{"compound": "ScGaO3", "space_group": "P63cm", "method": "r2SCAN's bands fitted to HSE06's (with spin-orbit coupling)", "band gap used in the calculation (HSE06 with spin-orbit coupling) [eV]": 4.99}